First-principles data

We ran transition-state theory on ωB97M-V//r²SCAN+rVV10 on HfCl4 adsorbed on a full inhibitor layer of butanethiol (bound by BuSH + OH* → C4H9S* + H2O; 3.1 per nm²) on a-Ta2O5 slab with 4.7 surface OH per nm² (in-plane cell area 1.27 nm²) (remark: not checked against measurements; one patch of a glass that a learned potential made; the slab has a lower form; with estimated vibrations) and found that its Arrhenius parameter Ea of molecular desorption at 250 °C is 1.70 eV, its decadic logarithm of the molecular desorption rate constant in s⁻¹ at 150 °C is -2.8, its decadic logarithm of the molecular desorption rate constant in s⁻¹ at 250 °C is 1.1 and its decadic logarithm of the molecular desorption rate constant in s⁻¹ at 350 °C is 3.7.
When tetrakis(dimethylamido)hafnium adsorbed on a full inhibitor layer of 1-hexyne (bound by BuCCH → C6H9* + ½ H2; 6.1 per nm²), less one molecule per cell, on clean Cu(111) (in-plane cell area 1.48 nm²) is calculated with transition-state theory on optB88-vdW//r²SCAN+rVV10 (remark: not checked against measurements; the reference layer relaxed to a lower form; with estimated vibrations), the Arrhenius parameter Ea of molecular desorption at 250 °C is 0.98 eV, the decadic logarithm of the molecular desorption rate constant in s⁻¹ at 150 °C is 7.4, the decadic logarithm of the molecular desorption rate constant in s⁻¹ at 250 °C is 9.6 and the decadic logarithm of the molecular desorption rate constant in s⁻¹ at 350 °C is 11.1.
When bis(ethylcyclopentadienyl)ruthenium adsorbed on a full inhibitor layer of trichloro(propyl)silane (bound by Si(nPr)Cl3 + H* → SiC3H7Cl2* + HCl; 2.6 per nm²) on amorphous Si3N4 film surface with NH2 and NH site densities of 4.3 and 4.3 nm⁻², respectively (in-plane cell area 1.16 nm²) is calculated with transition-state theory on r²SCAN+rVV10 (remark: not checked against measurements; one patch of a glass that a learned potential made; the slab has a lower form; with estimated vibrations), the Arrhenius parameter Ea of molecular desorption at 250 °C is 0.73 eV, the log10(ν_des / s⁻¹) for desorption of the intact molecule at 250 °C is 18.2, the decadic logarithm of the molecular desorption rate constant in s⁻¹ at 150 °C is 9.5, the decadic logarithm of the molecular desorption rate constant in s⁻¹ at 250 °C is 11.2 and the decadic logarithm of the molecular desorption rate constant in s⁻¹ at 350 °C is 12.3.
When tetrakis(dimethylamido)hafnium adsorbed on a full inhibitor layer of (3-aminopropyl)triethoxysilane (bound by APTES + H* → SiC7H18NO2* + C2H6O; 1.4 per nm²) on a-SiO2 slab with 4.1 surface OH per nm² (in-plane cell area 1.45 nm²) is calculated with transition-state theory on r²SCAN+rVV10 (remark: not checked against measurements; one patch of a glass that a learned potential made; the slab has a lower form; with estimated vibrations), the Arrhenius parameter Ea of molecular desorption at 250 °C is 0.63 eV, the log10(ν_des / s⁻¹) for desorption of the intact molecule at 250 °C is 19.1, the decadic logarithm of the molecular desorption rate constant in s⁻¹ at 150 °C is 11.5 and the decadic logarithm of the molecular desorption rate constant in s⁻¹ at 250 °C is 13.0.
We ran transition-state theory on ωB97M-V//r²SCAN+rVV10 on bis(cyclopentadienyl)dihydridomolybdenum adsorbed on a full inhibitor layer of acetic acid (bound by AcOH + OH* → C2H3O2* + H2O; 5.4 per nm²), less one molecule per cell, on a-Al2O3 slab with 7.2 surface OH per nm² (in-plane cell area 1.11 nm²) (remark: not checked against measurements; one patch of a glass that a learned potential made; the reference layer relaxed to a lower form; the slab has a lower form; with estimated vibrations) and found that its Arrhenius parameter Ea of molecular desorption at 250 °C is 0.82 eV, its decadic logarithm of the molecular desorption rate constant in s⁻¹ at 150 °C is 7.3, its decadic logarithm of the molecular desorption rate constant in s⁻¹ at 250 °C is 9.2 and its decadic logarithm of the molecular desorption rate constant in s⁻¹ at 350 °C is 10.4.
We ran transition-state theory on r²SCAN+rVV10 on HfCl4 adsorbed on a full inhibitor layer of pyrrole (bound by pyrrole → C4H4N* + ½ H2; 4.7 per nm²) on clean W(110) (in-plane cell area 1.48 nm²) (remark: not checked against measurements; with estimated vibrations) and found that its Arrhenius parameter Ea of molecular desorption at 250 °C is 0.53 eV, its log10(ν_des / s⁻¹) for desorption of the intact molecule at 250 °C is 16.5, its decadic logarithm of the molecular desorption rate constant in s⁻¹ at 150 °C is 10.1, its decadic logarithm of the molecular desorption rate constant in s⁻¹ at 250 °C is 11.3 and its decadic logarithm of the molecular desorption rate constant in s⁻¹ at 350 °C is 12.2.
When RuO4 adsorbed on a full inhibitor layer of butylamine (bound by BuNH2 → C4H10N* + ½ H2; 2.5 per nm²), less one molecule per cell, on clean Ru(0001) (in-plane cell area 1.57 nm²) is calculated with transition-state theory on optB88-vdW//r²SCAN+rVV10 (remark: not checked against measurements; a better pose may have been missed; the adsorbed precursor has a lower state, perhaps behind a barrier; with estimated vibrations), the Arrhenius parameter Ea of molecular desorption at 250 °C is 4.34 eV, the decadic logarithm of the molecular desorption rate constant in s⁻¹ at 150 °C is -34.0, the decadic logarithm of the molecular desorption rate constant in s⁻¹ at 250 °C is -24.1 and the decadic logarithm of the molecular desorption rate constant in s⁻¹ at 350 °C is -17.4.
When benzenethiol adsorbed on pristine (100) surface of TiN (in-plane cell area 1.16 nm²) is calculated with transition-state theory on optB88-vdW//r²SCAN+rVV10 (remark: not checked against measurements), the Arrhenius parameter Ea of molecular desorption at 250 °C is 1.09 eV, the decadic logarithm of the molecular desorption rate constant in s⁻¹ at 150 °C is 4.5, the decadic logarithm of the molecular desorption rate constant in s⁻¹ at 250 °C is 7.0, the decadic logarithm of the molecular desorption rate constant in s⁻¹ at 350 °C is 8.6 and the decadic logarithm of the molecular desorption rate constant in s⁻¹ at 450 °C is 9.8.
We ran transition-state theory on optB88-vdW//r²SCAN+rVV10 on HfCl4 adsorbed on a full inhibitor layer of 3-hexyne (bound by hexyne + H* → C6H11*; 2.7 per nm²), less one molecule per cell, on a-TiO2 slab with 4.1 surface OH per nm² (in-plane cell area 1.46 nm²) (remark: not checked against measurements; one patch of a glass that a learned potential made; with estimated vibrations) and found that its Arrhenius parameter Ea of molecular desorption at 250 °C is 2.17 eV, its decadic logarithm of the molecular desorption rate constant in s⁻¹ at 150 °C is -9.0, its decadic logarithm of the molecular desorption rate constant in s⁻¹ at 250 °C is -4.1 and its decadic logarithm of the molecular desorption rate constant in s⁻¹ at 350 °C is -0.7.
When H2O adsorbed on a full inhibitor layer of methoxytrimethylsilane (bound by SiMe3(OMe) + H* → SiC3H9* + CH4O; 2.5 per nm²) on a-HfO2 slab with 6.7 surface OH per nm² (in-plane cell area 1.19 nm²) is calculated with transition-state theory on r²SCAN+rVV10 (remark: this method missed its lab check on layers' densities and losses; one patch of a glass that a learned potential made), the Arrhenius parameter Ea of molecular desorption at 250 °C is 0.91 eV, the log10(ν_des / s⁻¹) for desorption of the intact molecule at 250 °C is 16.5, the decadic logarithm of the molecular desorption rate constant in s⁻¹ at 150 °C is 5.7, the decadic logarithm of the molecular desorption rate constant in s⁻¹ at 250 °C is 7.8, the decadic logarithm of the molecular desorption rate constant in s⁻¹ at 350 °C is 9.2 and the decadic logarithm of the molecular desorption rate constant in s⁻¹ at 450 °C is 10.2.
When bis(acetylacetonato)dioxomolybdenum adsorbed on clean Mo(110) (in-plane cell area 1.54 nm²) is calculated with transition-state theory on r²SCAN+rVV10 (remark: the adsorbed molecule has a nearly broken bond), the Arrhenius parameter Ea of molecular desorption at 250 °C is 6.33 eV, the log10(ν_des / s⁻¹) for desorption of the intact molecule at 250 °C is 22.5, the decadic logarithm of the molecular desorption rate constant in s⁻¹ at 150 °C is -52.9, the decadic logarithm of the molecular desorption rate constant in s⁻¹ at 250 °C is -38.5, the decadic logarithm of the molecular desorption rate constant in s⁻¹ at 350 °C is -28.7 and the decadic logarithm of the molecular desorption rate constant in s⁻¹ at 450 °C is -21.7.